Ca(OH)Cl (space group P6_3mc) was studied in AFQMC on cohesion (with the RPA's size correction), where its AFQMC cohesive energy equals 4.41 eV atom⁻¹ and its correlation share of E_coh equals 27 %.